Computed values

When CaPd₂Si₂ (space group I4/mmm, tetragonal) (fixed EuPd₂Si₂ cell) is calculated with GGA-PBEsol, the calculated band gap Eg is 0.00 eV.

We ran GGA-PBE on CuIn₂GeO₆ (space group P6̄m2, hexagonal) (16 GPa) and found that its net magnetization is 0.10 μB/atom.

When PdNi₃Si₂ (space group P3̄m1, trigonal) is calculated with GGA-PBE, the average volume per atom is 11.9 Å³ per atom.

When Zn₃HgSTe₃ (space group Pmm2, orthorhombic) is calculated with PET-OMat-S (machine-learned potential), the Voigt–Reuss–Hill shear modulus is 19.98 GPa and the E_VRH is 52.04 GPa.

We ran r2SCAN meta-GGA on Cd₄SeTe₃ (space group Cm, monoclinic) (+1.2% biaxial strain parallel to (100)) and found that its calculated band gap Eg is 0.93 eV.

We ran GGA-PBEsol on TaNbCN (space group P3m1) (-1.2% biaxial strain in the (11-20) plane) and found that its average volume per atom is 13.3 Å³ per atom.

When Ti3W2Al11 (space group P4mm) (-2.4% uniaxial strain along [110]) is calculated with GGA-PBEsol, the average volume per atom is 14.9 Å³ per atom.

We ran GGA-PBEsol on Li₂SrSiO₄ (space group P3₁21, trigonal) (shear strain of +2.25% between the [112̄0] and [11̄00] directions) and found that its energy relative to the unstrained structure is 0.992 meV atom⁻¹ and its shear stress is 1.248 GPa.

We ran rev-vdW-DF2 on HfPtS4 (space group P2/m) (-1.6% uniaxial strain along [001]) and found that its electron effective mass m* is 0.43 m_e.

We ran GW (G0W0 from PBE) on WMoTe₄ (space group P6̄m2, hexagonal) (6 GPa) and found that its calculated direct band gap is 1.077 eV.

When Zn₃CdF₈ (space group Pm3̄m, cubic) is calculated with revPBE+D3(BJ), the calculated direct band gap is 3.290 eV.

We ran mBJ on CaSrTi₂O₆ (space group Amm2, orthorhombic) and found that its harmonic mean of the directional hole effective masses is 1.429 m_e.